| crystal | space group | method | unscreened free-carrier plasma energy ħω_p [eV] | smallest eigenvalue of the unscreened plasma frequency tensor [eV] | energy of the lowest plasmon mode [eV] | solar absorptance of an opaque sample [%] | fraction of daylight transmitted by a 10-nm-thick film [%] | hyperbolic window width [eV] |
|---|---|---|---|---|---|---|---|---|
| Nb5AlAs2 | I4/mcm | r2SCAN | 3.15 | 2.85 | 20.69 | 41 | 18 | 0.00 |